Computed values

1. HgZn$_{6}$Te$_{7}$ [R3m]: r2SCAN meta-GGA reciprocal of the direction-averaged inverse hole effective mass 0.282 m_0
2. Sr$_{10}$N$_{4}$SeS$_{3}$ [P1], under biaxial strain of -3% in the (010) plane, other dimensions fixed: AM05 reciprocal of the direction-averaged inverse hole effective mass 1.901 m_0
3. PbCd2ZnSe4 [Pm]: r2SCAN meta-GGA (remark: doubtful) reciprocal of the direction-averaged inverse hole effective mass 0.709 m_0
4. Cu$_{3}$TaS$_{3}$Te [R3m], -2% uniaxial strain parallel to [1$\bar{1}$00]: rev-vdW-DF2 reciprocal of the direction-averaged inverse hole effective mass 0.629 m_0
5. C4H4N6Te5 [P21/c]: MS-B86bl reciprocal of the direction-averaged inverse hole effective mass 2.355 m_0
6. C$_{4}$H$_{5}$BrClN$_{3}$ [P$\bar{1}$]: HSE06+D3(BJ) (remark: doubtful) reciprocal of the direction-averaged inverse hole effective mass 1.657 m_0
7. CaBiO3 [R-3]: r²SCAN+D3(BJ) reciprocal of the direction-averaged inverse hole effective mass 1.323 m_0, median energy of optical transitions 4.797 eV
8. chalcopyrite-type CuPN$_{2}$, (100) biaxial strain, ε = +1.6%: HSE06 hybrid DFT (remark: doubtful) reciprocal of the direction-averaged inverse hole effective mass 1.552 m_0
9. SrMg$_{2}$Ti$_{2}$O$_{7}$ [Cm], Cm-type order, 50% pairs of dissimilar atoms: r2SCAN meta-GGA (remark: doubtful) reciprocal of the direction-averaged inverse hole effective mass 1.994 m_0
10. Mn$_{4}$Si$_{7}$ [P$\bar{4}$c2], -0.8% uniaxial strain parallel to [001]: r2SCAN meta-GGA reciprocal of the direction-averaged inverse hole effective mass 1.898 m_0, E$_{strain}$ 0.891 meV/atom, uniaxial stress (tension positive) -3.080 GPa
11. pyrochlore Sc2Si2O7 [Fd-3m], +4.5% shear strain between [001] and [110]: DFT (PBEsol) (remark: doubtful) reciprocal of the direction-averaged inverse hole effective mass 1.368 m_0
12. Ni2In-type barium fluoride: r²SCAN+D3(BJ) reciprocal of the direction-averaged inverse hole effective mass 2.353 m_0, median energy of optical transitions 13.64 eV
13. AuSb$_{3}$O$_{6}$ [P2/m]: TM (remark: doubtful: the gap is so narrow that the bands may be inverted) reciprocal of the direction-averaged inverse hole effective mass 1.500 m_0
14. C2CdN2 [P42/mnm]: GLLB-SC reciprocal of the direction-averaged inverse hole effective mass 1.238 m_0
15. PbBeZn$_{2}$S$_{4}$ [P3m1], in the unit cell of PbBeZn$_{2}$Se$_{4}$: r2SCAN meta-GGA reciprocal of the direction-averaged inverse hole effective mass 0.544 m_0
16. Ag$_{2}$ScAlO$_{4}$ [R$\bar{3}$m]: mBJ (remark: doubtful) reciprocal of the direction-averaged inverse hole effective mass 1.371 m_0
17. Mg$_{2}$SeS [P$\bar{4}$m2]: DFT (PBEsol) (remark: doubtful) reciprocal of the direction-averaged inverse hole effective mass 0.597 m_0
18. delafossite AgInO2 [R-3m], -1% biaxial strain in the (11-20) plane: HSE06 hybrid DFT (remark: doubtful) reciprocal of the direction-averaged inverse hole effective mass 1.110 m_0
19. Co$_{2}$WSi$_{3}$ [P$\bar{4}$m2]: r2SCAN meta-GGA (remark: doubtful: the gap is so narrow that the bands may be inverted) reciprocal of the direction-averaged inverse hole effective mass 0.390 m_0
20. SrMgYTaO$_{6}$ [F$\bar{4}$3m]: r2SCAN meta-GGA reciprocal of the direction-averaged inverse hole effective mass 1.130 m_0
21. CsBiS$_{2}$ [R3m]: DFT-LDA reciprocal of the direction-averaged inverse hole effective mass 1.227 m_0, VRH shear modulus G 23.29 GPa, isotropic Young's modulus in the Voigt–Reuss–Hill (VRH) scheme 59.75 GPa, elastic stiffness c11 70.92 GPa, elastic stiffness c12 29.82 GPa
22. Mg$_{2}$Sn$_{2}$P$_{3}$Sb [C2]: r2SCAN meta-GGA reciprocal of the direction-averaged inverse hole effective mass 0.249 m_0
23. Cd$_{7}$MgSeTe$_{7}$ [R3m]: r2SCAN meta-GGA reciprocal of the direction-averaged inverse hole effective mass 0.276 m_0
24. Sn$_{3}$S$_{5}$Te [P31m]: r²SCAN+D3(BJ) (remark: doubtful) reciprocal of the direction-averaged inverse hole effective mass 5.213 m_0
25. MgCdHgS$_{3}$ [C222$_{1}$]: r²SCAN+rVV10 reciprocal of the direction-averaged inverse hole effective mass 0.431 m_0
26. BeMg$_{3}$Te$_{4}$ [P$\bar{4}$m2]: EV93 reciprocal of the direction-averaged inverse hole effective mass 0.487 m_0
27. CaSbO3 [C2/m]: DFT (PBEsol) reciprocal of the direction-averaged inverse hole effective mass 1.041 m_0, VRH shear modulus G 51.56 GPa, isotropic Young's modulus in the Voigt–Reuss–Hill (VRH) scheme 137.8 GPa, Voigt-Reuss-Hill Poisson ratio ν$_{VRH}$ 0.337, longitudinal wave velocity of the polycrystalline aggregate 6.368 km/s
28. Cu$_{4}$Al$_{2}$InBS$_{8}$ [C2], (001) biaxial strain, ε = +0.5%: r2SCAN meta-GGA reciprocal of the direction-averaged inverse hole effective mass 0.932 m_0, E$_{strain}$ 0.372 meV/atom, average of the two in-plane principal stresses (tension taken as positive) 0.815 GPa
29. C10H10F6IN2P [C2/m], -1% biaxial strain in the (100) plane: rVV10 (remark: doubtful) reciprocal of the direction-averaged inverse hole effective mass 1.647 m_0
30. Si$_{2}$C$_{3}$ [C2/m], +1% uniaxial strain parallel to [100]: GLLB-SC reciprocal of the direction-averaged inverse hole effective mass 0.432 m_0
31. C$_{10}$H$_{8}$Br$_{2}$Cl$_{2}$N$_{2}$Pt [P$\bar{1}$]: r²SCAN+D3(BJ) (remark: doubtful) reciprocal of the direction-averaged inverse hole effective mass 3.754 m_0
32. Rb3VSeTe3 [R3m]: DFT-LDA reciprocal of the direction-averaged inverse hole effective mass 0.662 m_0